HCl* + O* → OH* + Cl* on Mo(110)
functional: harmonic transition-state theory on r2SCAN+rVV10//rev-vdW-DF2
remark: the same calculation in rev-vdW-DF2 missed its lab check on barriers; no saddle, as the path falls straight to the products
log10 of the forward reaction rate per site in s⁻¹ at unit coverages and 200 °C: 13.0
log10 of the forward reaction rate per site in s⁻¹ at unit coverages and 300 °C: 13.0
log10 of the forward reaction rate per site in s⁻¹ at unit coverages and 400 °C: 12.9
log10 of the reverse rate constant in s⁻¹ at 300 °C, per site at unit coverages: 2.2

P in place of one Ni atom 4.4 Å below the Ni-terminated δ-Ni2Si(100) surface, axes b < a < c
functional: r2SCAN+rVV10 on rescaled rev-vdW-DF2 geometries
remark: the same calculation in rev-vdW-DF2 missed its lab check on pure metals; the clean slab may be magnetic
substitutional formation energy E_f (μ_P from gaseous PH3 minus 3/2 H2, μ_Ni from ferromagnetic solid Ni): 2.29 eV

gaseous VEtCl3, name: trichloro(ethyl)vanadium
functional: B2GP-PLYP-D3(BJ)//ωB97X-D3(BJ)
remark: not checked against measurements; spin-contaminated
vertical ionisation energy (VIE): 8.05 eV
adiabatic ionisation energy: 7.85 eV
electron affinity (vertical): 2.80 eV
adiabatic electron affinity EA_ad: 3.29 eV
vertical electron detachment energy of the anion: 3.96 eV

SiH2F2* dissociation to SiHF2* + H* over the hexagonal MoSi2(10-11) surface with Si termination
functional: harmonic transition-state theory on optB88-vdW//rev-vdW-DF2
remark: the same calculation in rev-vdW-DF2 missed its lab check on barriers; the saddle is mainly another motion than the bond's breaking
log10 k_fwd (s⁻¹) at 200 °C: 8.3
log10 k_fwd (s⁻¹) at 300 °C: 8.9
log10 k_fwd (s⁻¹) at 400 °C: 9.3
log10 of the reactive sticking probability at 300 °C: -3.7

SiHMe(OEt)2 adsorbed on bare Cu(111), non-dissociative adsorption, θ = 0.67 nm⁻²
functional: rev-vdW-DF2
remark: the same calculation in r2SCAN+rVV10 missed its lab check
E_ads (negative for stable adsorption): -0.88 eV

bare Ir(111), Pt atom (bonded to 6 C) of intact adsorbed Pt(MeCp)Me3, coverage 0.98 per nm²
functional: r2SCAN ΔSCF on r2SCAN+rVV10 geometries
remark: not checked against measurements; less sure for a transition metal in a compound
initial-state part of the Pt 4f7/2 shift (relative to Pt bonded to 8 C in gaseous Pt(MeCp)Me3, after adding the adsorbate-free surface's work function): 2.29 eV

gas-phase dissociation Si(vinyl)F3 → Si(vinyl)F2 + F
functional: ωB97M-V//ωB97X-D3(BJ)
remark: not checked against measurements
bond strength (BDE, 0 K): 7.04 eV

solid-state SiBr4, molecular solid crystallizing in P21/c, primitive cell containing 4 formula units
functional: r2SCAN-D4//rev-vdW-DF2
remark: the same calculation in rev-vdW-DF2 missed its lab check on differences between like compounds; melting and decomposition are ignored
vapour pressure at -50 °C expressed as log₁₀(p/Pa): 2.1
vapour pressure at 0 °C expressed as log₁₀(p/Pa): 4.1
vapour pressure at 25 °C expressed as log₁₀(p/Pa): 4.9
vapour pressure at 50 °C expressed as log₁₀(p/Pa): 5.5
T_subl at p_sat = 1 Torr: 224 K

the reaction Ti(C6H6)2* → Ti(cyclo[CCHCHCHCHCH])(C6H6)* + H* on Si-terminated TiSi(210) (axes b < c < a)
functional: rev-vdW-DF2
d_TS(C-H), breaking bond: 1.46 Å
imaginary frequency of the transition state (magnitude, rigid slab): 882 1/cm
net QTAIM charge on the adsorbate in the transition state: -0.41 e
ΔZPE‡ (forward): -0.15 eV

anatase TiO2 with 5 Sn for Ti in 8 formula units, one quasi-random cell, stress-free, space group P2, the ideal anatase cell's axes a ≤ b, single domain at 0 K and fixed strain
functional: DFT-PBEsol
remark: the same calculation in r2SCAN+rVV10 missed its lab check
secant permittivity along b between ±1 MV/cm: 16.8
field-induced polarization along b at 1 MV/cm: 1.40 μC cm⁻²
stored energy density U under an electric field of 1 MV/cm along b: 0.70 J/cm³

gas-phase reaction Ge(OEt)4 + NH3 → Ge(NH2)(OEt)3 + EtOH
functional: transition-state theory on PBE0-D3(BJ)
remark: not checked against measurements; the barrier from the reactants' complex may be much higher
log10(k_obs/s⁻¹) under pseudo-first-order conditions, 100 Pa co-reactant, 200 °C: -5.3
log10(k_obs/s⁻¹) under pseudo-first-order conditions, 100 Pa co-reactant, 300 °C: -4.0
log10(k_obs/s⁻¹) under pseudo-first-order conditions, 100 Pa co-reactant, 400 °C: -3.1

GaN(0001) with co-adsorbed H on surrounding sites, reaction CH3* + H* → CH4(g) (recombinative desorption) at two neighbouring top atoms (Sc-CH3 and Ga-H), 75% H coverage of the top-layer atoms, lateral cell area 1.05 nm²
functional: transition-state theory on rev-vdW-DF2//r2SCAN+rVV10
remark: r2SCAN+rVV10 missed its lab check on barriers
log10 of k in 1/s for the activated step at a temperature of 700 °C: 6.9
log10 of k in 1/s for the activated step at a temperature of 900 °C: 7.9
log10 of k in 1/s for the activated step at a temperature of 1100 °C: 8.7

an isolated pair of neutral O and Cr atoms, lowest electronic state found, relative to the separate atoms
functional: scalar-relativistic ωB97M-V
remark: not checked against measurements
interaction energy at a separation of 0.4 Å: 816.7 eV
interaction energy at a separation of 0.45 Å: 591.4 eV
interaction energy at a separation of 0.5 Å: 426.6 eV
interaction energy at a separation of 0.6 Å: 220.3 eV
interaction energy at a separation of 0.7 Å: 116.2 eV
interaction energy at a separation of 0.8 Å: 63.30 eV

Ge in place of one Ru atom 3.0 Å below the Ru(10-10) surface
functional: r2SCAN+rVV10 on rescaled rev-vdW-DF2 geometries
remark: the same calculation in rev-vdW-DF2 missed its lab check on pure metals
substitutional formation energy E_form (Ge supplied by solid germanium, Ru removed to solid ruthenium): 0.41 eV
segregation energy relative to the equivalent site 4.6 Å below the surface (negative if this site is favored): 0.16 eV

SiN:H (amorphous, H content 20 at.%, model Si44N62H26), one Kr atom, most favorable site in one cell, center to nearest glass atom 2.15 Å before insertion, shortest contact after insertion 2.34 Å for Kr–H, no thermal motion
functional: r2SCAN+rVV10
remark: the glass is a bond-switching model
highest harmonic vibrational wavenumber of the guest in the rigid glass: 130 1/cm
harmonic wavenumber ν̃ of the 2nd highest guest mode in a rigid glass matrix: 120 1/cm
3rd highest harmonic normal-mode frequency of the gas species with the glass network fixed: 60 1/cm

a-InGaZnO4, O atom (bonded to 1 In and 2 Ga; 2.80 Å from the defect) at interstitial H (charge -1; as H on metal; nearest metals Zn at 1.7 Å, In at 1.8 Å, Ga at 2.9 Å, Zn at 3.0 Å and In at 3.2 Å)
functional: DFT-r2SCAN
remark: such values missed their lab check; a learned potential made the glass; usually not the lowest form at this charge; includes a lasting rearrangement of the glass
NQCC C_Q for ¹⁷O: 5.83 MHz
η_Q: 0.27

amorphous Si3N4 with 4.3 NH2 and 4.3 NH per 100 Å² of surface, reaction Ru(tmm)(CO)3 → RuC7H6O3(NH2)* (in which the surface's Si-N bond parts, with what it took from the surface in brackets; Ru(tmm)(CO)3 = tricarbonyl(trimethylenemethane)ruthenium), 1.16 nm² supercell, gas pressure 10 Pa
functional: transition-state theory on r2SCAN+rVV10
remark: this method missed its lab check on sticking probabilities; its edge-sharing tetrahedra may be unusually reactive; one patch of a glass that a learned potential made; the product can fall back, so it assumes a further step that takes 1 s; the slab has a lower form; with estimated vibrations
common logarithm of the net per-site reaction rate in s⁻¹ at 150 °C, competition from other reactions ignored: -14.7
common logarithm of the net per-site reaction rate in s⁻¹ at 250 °C, competition from other reactions ignored: -12.4
common logarithm of the net per-site reaction rate in s⁻¹ at 350 °C, competition from other reactions ignored: -11.0
common logarithm of the net per-site reaction rate in s⁻¹ at 450 °C, competition from other reactions ignored: -11.4

180° domain wall parallel to (31-40) in GaN (wurtzite, P6_3mc), kinked IDB*, kink spacing 3½ cells, migrating by kink motion, -1% biaxial strain perpendicular to the polar axis
functional: HSE06 on r2SCAN+rVV10 geometries
remark: not checked against measurements; small changes of the gap are unreliable
theoretical band-gap energy (of a single domain, on the supercell's k-mesh): 3.28 eV
theoretical band-gap energy (with the walls, on the supercell's k-mesh): 3.34 eV
upward shift of the valence band top from its single-domain position: -0.02 eV
ΔE_CBM (vs. single domain): 0.04 eV

Si3Ge (P-4m2) doped with tellurium to 7.5×10²⁰ cm⁻³ (6.25% of the germanium sites), chemically ordered alloy, periodic neutral impurities, r2SCAN lattice of the undoped host, spin-orbit coupling neglected
functional: HSE06 on r2SCAN geometries
remark: not checked against measurements
doping-induced valence band edge shift (aligned at the host cores): -0.086 eV
fraction of spectral weight preserved at the valence band edge: 98 %
Te character of the VBM: 2.6 %
CBM shift upon doping, with host-core alignment: -0.416 eV
conduction-band-edge spectral weight after doping: 79 %
Te character at the bottom of the conduction band: 8.9 %

a-SiO2 surface terminated by 4.1 Si-CH3 nm⁻², RuO4 adsorbed, surface cell area 1.45 nm²
functional: transition-state theory on r2SCAN+rVV10
remark: not checked against measurements; a lower, reacted state exists; one patch of a glass that a learned potential made; the slab may have a lower form
Arrhenius activation energy of molecular desorption at 250 °C: 0.44 eV
log10 A (s⁻¹), molecular desorption, 250 °C: 15.2
150 °C rate constant for desorption as the intact molecule, as log10(k/s⁻¹): 10.0
250 °C rate constant for desorption as the intact molecule, as log10(k/s⁻¹): 11.0
350 °C rate constant for desorption as the intact molecule, as log10(k/s⁻¹): 11.7
450 °C rate constant for desorption as the intact molecule, as log10(k/s⁻¹): 12.1

aqueous-phase [In(NH3)5(H2O)]3+, singlet state, octahedral geometry
functional: ωB97M-V/SMD//B3LYP-D4 with no outer waters
highest occupied molecular orbital (HOMO) energy: -11.372 eV
LUMO energy level (E_LUMO, potentially a diffuse state): 0.032 eV
continuum solvation free energy ΔG_solv: -1777.4 kJ/mol
dipole moment in the center-of-mass frame: 1.95 D

aqueous conversion of [Ge(C2H4NO2)(OH)3(H2O)] (distorted octahedral, singlet, ligand bound by 1 amine N and 1 carboxyl O) to [Ge(C2H5NO2)(OH)4] (trigonal bipyramidal, singlet, ligand bound by 1 carboxyl O, protonated at amine N), balanced by liquid water; ligand, in any protonation state: glycinate
functional: PBE0-D3(BJ)/SMD//B3LYP-D4 with no outer waters
remark: not checked against measurements
standard Gibbs energy change at 25 °C: 1.4 kJ/mol

ferroelectric lithium niobate (space group R3c), Cu_Li
functional: DFT-HSE06
remark: less sure for a partly filled d or f shell; a charge may not be stable; the carriers may be the host's own; the host's gap is unsure; this method missed its lab check
(3+/4+) CTL above the VBM: 0.22 eV
(3+/4+) CTL below the CBM: 5.01 eV
(2+/3+) CTL above the VBM: 0.36 eV
(2+/3+) CTL below the CBM: 4.87 eV

Cl substituting for Mo at the metastable form of the coincidence interface of tetragonal MoSi2(110) with O-terminated α-quartz SiO2(0001), interfacial solute density of one atom per 1.59 nm², 9:7 surface cells in coincidence at 19°, SiO2 side strained by 4.4% and 4%
functional: DFT-PBEsol
remark: not checked against measurements; an idealized interface, with no sites tried inside the SiO2; the partner has distorted; the clean interface may be only metastable; a lower, rearranged form isn't counted; the solute relaxes over 1 Å off that site
E_seg,min (from a substitutional site in bulk MoSi2, negative if bound): -6.36 eV